| compound | system | functional | C-Zn separation at the saddle point (bond formed in the reaction) [angstrom] | B-F separation at the saddle point (bond formed in the reaction) [angstrom] | B-C separation at the saddle point (bond broken in the reaction) [angstrom] | F–Zn distance at the saddle point, shorter of two bonds broken by the reaction [angstrom] | F-Zn interatomic distance at the saddle point, longer of two bonds the reaction breaks [angstrom] | ω_imag at the TS, lower bound on its absolute value [cm^-1] |
|---|---|---|---|---|---|---|---|---|
| ZnF2 surface with (110) orientation | ligand transfer F* + B(CH3)3 → CH3* + BF(CH3)2, which hands CH3 to a top Zn atom (originally bonded to 5 F), cell area 1.65 nm² | r2SCAN+rVV10 | 2.04 | 1.54 | 2.03 | 2.24 | 2.25 | 373 |